Relaxed structures from a DFT study of the aqueous cleavage of the Si-H bond of Si(OH)3-H by NH2O⁻; 3 further explicit waters

They can include metastable forms and fragments. Learned potentials proposed many of the starting structures.

The reactants' complex (12 H, 1 N, 7 O and 1 Si atoms, charge -1, singlet), relaxed in B3LYP-D4 in a continuum of water:
21
pbc="F F F"
O 0.269 0.656 -0.382
Si 1.527 0.028 0.392
O 1.728 -1.564 -0.036
O 1.421 0.111 2.044
H 2.796 0.744 0.106
O -0.705 -0.833 -2.305
N 0.012 -2.055 -2.134
O -2.048 0.798 0.853
O -1.075 -0.52 3.027
O 0.37 3.073 -1.468
H -0.345 -0.23 -1.579
H 1.15 -1.845 -0.807
H 0.563 -0.171 2.448
H -1.298 -1.458 2.93
H -1.162 0.784 0.37
H 0.352 2.169 -1.034
H -2.215 1.731 1.052
H 0.444 -2.264 -3.039
H -0.693 -2.784 -1.983
H 0.447 3.698 -0.732
H -1.539 -0.065 2.276

The products' complex (12 H, 1 N, 7 O and 1 Si atoms, charge -1, singlet), relaxed in B3LYP-D4 in a continuum of water:
21
pbc="F F F"
O -0.362 -0.561 1.585
Si -0.031 0.897 1.066
O -1.241 1.629 0.21
O 0.318 2.031 2.214
H 0.34 2.704 -2.18
O 1.364 0.899 0.109
N 1.301 0.006 -1.022
O -1.38 -0.239 -1.894
O -2.057 -2.01 0.18
O 1.524 -2.383 1.16
H -1.447 -1.46 0.764
H 1.932 0.428 -1.709
H 0.832 1.736 2.98
H -0.403 -0.222 -1.709
H 1.752 -0.862 -0.71
H -1.718 -0.942 -1.294
H 0.647 2.97 -2.823
H 2.246 -2.193 1.777
H -2.947 -1.864 0.532
H -1.5 1.122 -0.591
H 0.829 -1.686 1.355

An intermediate (12 H, 1 N, 7 O and 1 Si atoms, charge -1, singlet), relaxed in B3LYP-D4 in a continuum of water:
21
pbc="F F F"
O 0.736 -2.024 -2.919
Si 0.042 -0.855 -1.81
O -1.485 -1.576 -1.886
O 0.961 -1.337 -0.454
H 0.61 0.235 -2.654
O -0.65 0.545 -0.843
N -1.725 0.245 0.057
O 1.014 2.262 0.247
O 0.443 -1.186 2.255
O 0.743 1.554 2.853
H 0.419 -2.93 -2.791
H -2.267 1.11 0.131
H 1.532 -2.096 -0.642
H -1.309 0.088 0.982
H -2.05 -1.151 -1.202
H 0.382 1.626 -0.21
H 0.703 3.149 0.012
H 0.546 -0.239 2.494
H 0.626 -1.223 1.288
H 0.826 1.886 1.921
H -0.098 1.916 3.172

An intermediate (12 H, 1 N, 7 O and 1 Si atoms, charge -1, singlet), relaxed in B3LYP-D4 in a continuum of water:
21
pbc="F F F"
O 0.483 0.15 -1.638
Si 0.836 -0.971 -0.503
O 1.48 -0.289 0.833
O -0.437 -1.929 -0.154
H -2.029 1.546 1.181
O 1.933 -2.042 -1.134
N 3.15 -1.422 -1.61
O -2.188 -0.88 1.565
O -1.767 1.538 -1.266
O 0.346 1.979 1.668
H -0.366 0.666 -1.528
H 1.099 0.582 1.138
H -1.094 -1.578 0.513
H 3.895 -1.923 -1.116
H 3.219 -1.725 -2.586
H -2.128 0.125 1.431
H -1.931 -1.02 2.49
H -1.909 1.544 -0.26
H -2.542 1.074 -1.62
H 0.591 2.745 1.126
H -0.639 1.83 1.472
